O_i in low-density a-InGaZnO4 (ρ = 5.24 g/cm³), charge -2, as an oxide ion, with O bonded to Ga at 1.83 Å, Ga at 1.93 Å, Ga at 2.00 Å, In at 2.33 Å / r²SCAN (remark: a learned potential made the glass) / ω_max of the defect (harmonic, host fixed) 669 cm-1 / Bader charge on that O atom -1.33 e